Simulation summary

wurtzite GaN (space group P63mc), Fe on Ga's site, net spin 5 μB at charge 0 and 4 μB at charge -1 by DFT-HSE06 (remark: this level is far from its measurements) → (1-/0) level relative to the valence band maximum 2.72 eV, (1-/0) level's depth below the conduction band minimum 0.49 eV; vs observed: GaN (P63mc): defect level below the conduction band = 0.5 eV (for Fe, acceptor-like trap, approximate); GaN (wurtzite, P63mc): defect level below the conduction band = 0.7 eV (for Fe, deep acceptor)
PF2 adsorbed on Ni/Si-terminated NiSi(111) by r2SCAN+rVV10//rev-vdW-DF2 (remark: the same calculation in rev-vdW-DF2 missed its lab check) → formation energy E_f with respect to gaseous HF, PH3 and H2 -1.77 eV
amorphous In-Ga-Zn-O (In:Ga:Zn = 2:2:1), O atom (bonded to 3 In and 1 Ga at 2.06 to 2.31 Å), melt-quench model no. 5, without defects by HSE06 on r2SCAN geometries (remark: such values missed their lab check; a learned potential made the glass) → C_Q(¹⁷O) 1.69 MHz
CHNH2/Mo(111) by rev-vdW-DF2 → shortest adsorbate-to-substrate C–Mo bond distance 2.21 angstrom, shortest adsorbate-to-substrate N–Mo bond distance 2.22 angstrom, adsorbate C–H bond length 1.10 angstrom, adsorbate C–N bond length 1.48 angstrom, adsorbate N–H bond length 1.03 angstrom
4H-silicon carbide, boron atom occupying a silicon lattice site adjacent to a boron atom occupying a carbon lattice site (B_Si–B_C), lowest-energy structure taken separately for each charge by DFT-HSE06 (remark: not checked against measurements) → CTL (0/-1) referenced to the valence band edge, cell volume changed hydrostatically by -1.5% 1.431 eV, CTL (0/-1) referenced to the valence band edge, cell volume changed hydrostatically by +1.5% 1.483 eV, CTL (0/-1) referenced to the valence band edge, -2% in-plane biaxial strain on (001) 1.336 eV, CTL (0/-1) referenced to the valence band edge, +2% in-plane biaxial strain on (001) 1.445 eV, defect level E(0/-1) − E_v in the most stable orientation, uniaxially stressed along [100] to -1% strain 1.379 eV, defect level E(0/-1) − E_v in the most stable orientation, uniaxially stressed along [100] to +1% strain 1.428 eV
O in place of one Pd atom 3.9 Å below the Pd(100) surface, O relaxes off the site by BEEF-vdW on rescaled rev-vdW-DF2 geometries (remark: the same calculation in rev-vdW-DF2 missed its lab check on pure metals) → substitution energy ΔE_sub (O reservoir: H2O gas minus H2, Pd reservoir: solid Pd) 3.29 eV
Si(111) with one H bonded to every outermost Si atom, etch step (*Si)2SiF2 + F2(g) → (*Si)SiF3 + *SiF (F2 breaking the Si-Si back bond; once the site has reacted with 1 HF), 1.15 nm² surface cell by r2SCAN+rVV10 (remark: not checked against measurements; a ligand bridges two atoms, which the equation doesn't show; other bonds change too) → reaction energy from the separated reactants to the product -5.92 eV
tetragonal P4mm PbTiO3(001) ferroelectric capacitor with Pd(001) electrodes under short-circuit boundary conditions, 16 cation planes thick, ending in TiO2 below and PbO above, fcc Pd strained to fit the film, abrupt single-domain model, polarized away from the top interface, planes counted from the interface that the polarization points away from by r2SCAN+rVV10 (remark: not checked against measurements) → average cation Bader charge in cation layer 13 1.44 e, average cation Bader charge in cation layer 14 2.32 e, average cation Bader charge in cation layer 15 1.44 e, average cation Bader charge in cation layer 16 2.13 e